We ran r²SCAN on HSE06 geometries on a palladium-for-titanium substitution in rutile TiO<sub>2</sub> (charge -2, spin 1, about D2h symmetry, nucleus: Ti with 6 O at 1.86 to 2.03 Å, 3.53 Å from the atom with the most spin, mean of 4 alike) (remark: hardly checked against measurements for such a metal; much of the isotropic part may be the PAW potential's error; the orbital term is left out, and may be large; in a test radical the isotropic part was over 25% off the all-electron value) and found that its ⁴⁷Ti isotropic hyperfine coupling constant is 0.24 MHz.